{"compound": "LaPtSi2", "space_group": "Cmcm", "system": "(101) surface", "method": "r2SCAN meta-GGA", "vacuum work function [eV]": 3.94}
{"compound": "LiGeSbTe3", "space_group": "Imm2", "system": "(011) surface", "method": "r2SCAN meta-GGA", "γ_surf [J m-2]": 0.24}
{"compound": "La4SiO2", "space_group": "R-3m", "method": "r2SCAN+rVV10, from the optical spectrum", "free-carrier plasma energy [eV]": 2.77}
{"compound": "YRh6P4", "space_group": "P-6", "method": "r2SCAN meta-GGA", "V/N [Å3/atom]": 14.3}
{"compound": "CuZn2GaTe4", "space_group": "I-42m", "method": "r2SCAN meta-GGA", "κ_L along a at 300 K (BTE, r2SCAN) [W m⁻¹ K⁻¹]": 12.24, "lattice contribution to the thermal conductivity along b at 300 K (Boltzmann transport, r2SCAN meta-GGA) [W m⁻¹ K⁻¹]": 12.24, "c-axis κ_lat at 300 K from first-principles Boltzmann transport (r²SCAN) [W m⁻¹ K⁻¹]": 12.05, "phonon mean free path at 50% cumulative lattice thermal conductivity at 300 K (BTE, r2SCAN) [nm]": 182.4, "average lattice thermal conductivity κ_L at 300 K without isotope scattering (Boltzmann transport equation, r2SCAN) [W m⁻¹ K⁻¹]": 12.48, "proportion of heat-carrying phonon scattering due to four-phonon interactions in an r2SCAN BTE calculation at 300 K [%]": 15.0}
{"compound": "ordered Al2CSe0.5S0.5", "space_group": "I-4", "method": "an independent-particle absorption spectrum (r2SCAN, shifted to HSE06's gap)", "calculated optical absorption edge minus bandgap [eV]": 1.52, "optical birefringence at 589 nm": 0.079, "index of refraction n for 589 nm light": 2.59}
{"compound": "La2Ni3Ge", "space_group": "P-6m2", "method": "r2SCAN meta-GGA", "remark": "the magnetic order is undecided", "maximum local magnetic moment [μ_B]": 0.35, "saturation magnetisation μ_0M_s [T]": 0.05, "absolute spin polarisation at the Fermi level [%]": 6, "energy of the lowest non-ferromagnetic order relative to the ferromagnetic state [meV per magnetic atom]": 0.0}
{"compound": "Re2N", "space_group": "P63/mmc", "method": "rev-vdW-DF2", "formation enthalpy [eV/atom]": -0.09, "expt.": "Re2N (phase not stated): formation enthalpy 4.1 kJ/mol (298 K)"}